Computed values

Crystal & Symmetry & System & Functional & Remark & Result \\
\hline
RuIr$_2$NbO$_8$ & Cmm2 & - & LAK & doubtful: it includes the strain energy of another functional's geometry & E$_{form}$ -1.56 eV per atom \\
Sr$_2$CaTi$_2$O$_7$ & I4mm & (100) in-plane biaxial strain of +2.25% & GGA-PBE & - & conduction-band effective mass 0.63 mₑ \\
WMo$_2$S$_6$ & - & nanosheet, in-plane strain: +1.6%, biaxial & rev-vdW-DF2 & - & E$_{strained}$ − E$_{unstrained}$ 8.054 meV atom⁻¹; avg. in-plane σ$_{2D}$ (tension > 0) 2.689 N/m \\
Li$_6$NBr$_3$ & I4/m & starting from the I4/m structure & PBE+D3(BJ) & - & calculated E$_g$^dir 2.348 eV \\
MoRuN & I$\bar{4}$m2 & under 4 GPa & PET-OMat-S (machine-learned potential) & - & volume 11.7 Å3/atom \\
ordered Cd$_{0.8}$Mg$_{0.2}$Te & R3m & - & GGA-PBEsol & - & conduction-band effective mass 0.08 mₑ \\
ZnCdTe2 & P-4m2 & - & GGA-PBEsol & - & calculated E$_g$ 0.83 eV \\
SnCdSeTe & Pmm2 & - & GGA-PBEsol & - & bulk modulus K 37 GPa \\